Computed values

- substrate-free ZrO₂ film 8 cation layers thick, cut parallel to the (010) plane of the non-polar Pbcn crystal, pristine surface, indexed using lattice parameters 5.0, 5.6 and 5.2 Å: HSE06 on r2SCAN+rVV10 geometries (remark: not checked against measurements; the Pbcn crystal isn't quite a minimum; the film left that phase as it relaxed, and what it became depends on the search) slab energy in excess of the bulk crystal divided by the total area of both surfaces 1.192 J/m^2, ΔE_tot w.r.t. the bulk P21/c phase 354.5 meV per cation, vacuum-level difference ΔE_vac between the two sides (absolute value) 0.00 eV